## P4_2/nmc Nb4O5(100) on Cmc2_1 Si2N2O(110)
r²SCAN+rVV10 with HSE06 band edges results
remark: this method failed a lab check: a barrier's change between two metals on one substrate
Schottky barrier to the conduction band: 3.46 eV
Schottky barrier to the valence band: 3.19 eV

## P-3m1 Ta2C(0001) on Pn-3m Cu2O(111)
r²SCAN+rVV10 with HSE06 band edges results
remark: this method failed a lab check: a barrier's change between two metals on one substrate
Schottky barrier to the conduction band: 0.614 eV
Schottky barrier to the valence band: 1.34 eV

## Cu(001) bonded to ZrO2(−111) (baddeleyite type)
r²SCAN+rVV10 with HSE06 band edges results
Schottky barrier to the conduction band: 1.44 eV
expt.: Cu on ZrO2: Schottky barrier for electrons 3.25 eV (ALD film on (100) Si, internal photoemission)

## Pm-3m TmAu(100) on Pnma BiCuS2(100)
r²SCAN+rVV10 with HSE06 band edges results
remark: this method failed a lab check: a barrier's change between two metals on one substrate; 4f levels left out
Schottky barrier to the conduction band: 0.297 eV
Schottky barrier to the valence band: 0.905 eV

## IrSi–AlGaSb2(001) interface
r²SCAN with HSE06 band edges results
remark: this method failed a lab check: a barrier's change between two contacts on one III–V crystal; this method failed a lab check: a barrier's change between two nitrides or other such compounds on Si or Ge
Schottky barrier to the conduction band: 0.349 eV
Schottky barrier to the valence band: 0.499 eV

## C2/m NbAs2(20-1) on P6_3/mmc MoS2(0001), fit 2
r²SCAN+rVV10 with HSE06 band edges results
remark: this method failed a lab check: a barrier's change between two metals on one substrate
Schottky barrier to the conduction band: 0.811 eV
Schottky barrier to the valence band: 0.636 eV

## monolayer GaTe on Ti(10-10)
r²SCAN+rVV10 with HSE06 band edges results
remark: the sheet didn't stay whole; this method failed a lab check: a barrier's change between two contacts, against spectra
Schottky barrier to the conduction band: 1.27 eV
Schottky barrier to the valence band: 0.850 eV

## Pt(111) bonded to fluorite-type CdF2(110)
r²SCAN+rVV10 with HSE06 band edges results
Schottky barrier to the conduction band: 1.77 eV

## Cmmm BiTi8O7(010) on P-4m2 AlInP2(100) [zincblende (110)]
r²SCAN+rVV10 with HSE06 band edges results
remark: this method failed a lab check: a barrier's change between two metals on one substrate
Schottky barrier to the conduction band: 1.10 eV
Schottky barrier to the valence band: 1.09 eV

## Pm-3m Sc3InN(100) on P2_1/c LaVO4(001)
r²SCAN+rVV10 with HSE06 band edges results
remark: this method failed a lab check: a barrier's change between two metals on one substrate
Schottky barrier to the conduction band: 0.637 eV
Schottky barrier to the valence band: 4.48 eV

## P6/mmm YSi2(11-20) on Pmn2_1 Ag3PS4(100)
r²SCAN+rVV10 with HSE06 band edges results
remark: this method failed a lab check: a barrier's change between two metals on one substrate
Schottky barrier to the conduction band: 0.367 eV
Schottky barrier to the valence band: 1.93 eV

## Im-3m Ta(110) on Cc Cu2SiS3(010)
r²SCAN+rVV10 with HSE06 band edges results
remark: this method failed a lab check: a barrier's change between two metals on one substrate
Schottky barrier to the conduction band: 1.18 eV
Schottky barrier to the valence band: 1.33 eV

## P2_1/m NbSe3(10-1) on Ibam Ba2ZnBi2(110)
r²SCAN+rVV10 with HSE06 band edges results
remark: this method failed a lab check: a barrier's change between two metals on one substrate
Schottky barrier to the conduction band: 0.484 eV
Schottky barrier to the valence band: -0.453 eV

## Rh2Si–AlAs(001) interface
r²SCAN with HSE06 band edges results
remark: this method failed a lab check: a barrier's change between two contacts on one III–V crystal; this method failed a lab check: a barrier's change between two nitrides or other such compounds on Si or Ge
Schottky barrier to the conduction band: 0.902 eV
Schottky barrier to the valence band: 1.09 eV

## Fm-3m NiSi2(110) on P6_3/mmc MoTe2(0001)
r²SCAN+rVV10 with HSE06 band edges results
remark: this method failed a lab check: a barrier's change between two metals on one substrate
Schottky barrier to the conduction band: 0.560 eV
Schottky barrier to the valence band: 0.648 eV

## Fm-3m Pd(111) on P6_3mc CdSe(10-10)
r²SCAN+rVV10 with HSE06 band edges results
remark: this method failed a lab check: a barrier's change between two metals on one substrate
Schottky barrier to the conduction band: 0.357 eV
Schottky barrier to the valence band: 1.10 eV
expt.: Pd on CdSe: Schottky barrier for electrons 0.42 eV (n-type)